| Crystal | Space group | Case | Method | Remark | Work function Φ [eV] |
|---|---|---|---|---|---|
| (100)-oriented tetragonal NiIr2O6 surface | #136 | 6.6 Å film | DFT (LDA) | doubtful | 6.44 |